thermal ALD of Rh on Rh(111) from [RhCl(CO)2]2, then Zn(C2H5)2, doses: 10 Pa for 2 s then 100 Pa for 10 s, with 5 s purges; a mean-field microkinetic model on optB88-vdW//rev-vdW-DF2 (worse than guessing on published processes) (remark: this model missed its lab check; the model has no sink for the precursor's carbon, so any that stays limits growth; saturation is unsure, as dense layers rebuild the surface; unlimited, CVD-like growth from an endless supply of gas, with solid C favoured); net growth per cycle (GPC) of Rh at 200 °C: 39 atoms/nm²; net growth per cycle (GPC) of Rh at 300 °C: 34 atoms/nm²; net growth per cycle (GPC) of Rh at 400 °C: 110 atoms/nm²